Computed values

According to r²SCAN, suredaite (SnPbS3) has a density of 5.75 g/cm³ and an E_coh of 3.56 eV atom⁻¹. As measured, it has a density of 6.01 g/cm³ (orthorhombic, calculated from X-ray cell). According to r2SCAN+rVV10, KPdAlBr6 [P-1] has a theoretical E_gap of 0.99 eV. According to r2SCANh, TaSrO2N [P2_12_12_1, No. 19] has a formation energy of -2.68 eV atom⁻¹. According to GGA-PBE, L12 Pt3Sn [Pm-3m] has a bulk modulus B of 198 GPa. At the HSEsol level, Rb2MgI4 [I4/mmm] shows a net magnetic moment μ of 0.00 μB per atom. According to PBEsol+DMFT at 600 K with a fixed double counting, paramagnetic, LaCo3Ni2 [P6/mmm] (double counting: fixed, kelvin: 600) has a charge gap of the paramagnetic DMFT solution of 0.0 eV, a DMFT mass renormalization of 2.3, a linear specific-heat coefficient γ (DMFT, per f.u.) of 98.8 mJ/(mol K²), a largest long-time local moment (z component, paramagnetic DMFT) of 0.8 μB and a largest equal-time local moment ⟨m_z²⟩^(1/2) from dynamical mean-field theory (DMFT) of 1.62 μB. At the r²SCAN level, GaNiY [Pnma, No. 62] shows an atomic volume of 17.8 Å³ per atom. According to r²SCAN, RbCrH2O [Cmcm] has a largest atom-resolved magnetic moment of 2.04 μB, a net magnetization of 0.00 T and an energy of the lowest non-ferromagnetic order relative to the ferromagnetic state of -211 meV per magnetic atom. According to HSE, MgLiP [P4/nmm, No. 129] has a formation energy of -0.84 eV atom⁻¹. According to GGA-PBE, Mn2UB2 [I4/mmm, No. 139] has an atomic volume of 11.0 Å³ per atom. According to GGA-PBE, Mo2Gd2C3 [C2/m, No. 12] has a net magnetic moment μ of 2.00 μB per atom. According to r²SCAN, Mn3Co3B2 [Pmmm] has a formation energy of -0.28 eV atom⁻¹. According to r2SCAN+rVV10, Cr3Cs2S4 [Cm, No. 8] has a net magnetic moment μ of 0.00 μB per atom. At the r2SCAN+U level, In4FeCdO8 [F-43m, No. 216] shows a largest atom-resolved magnetic moment of 3.44 μB, a net magnetization of 0.00 T and an energy of the lowest non-ferromagnetic order relative to the ferromagnetic state of -2 meV per magnetic atom. At the r2SCAN+D4 level, HgCH3Cl [P21/m] shows a theoretical minimum direct band gap of 4.86 eV. At the HSE level, SrZnOSe [P63mc] shows a theoretical minimum direct band gap of 3.26 eV.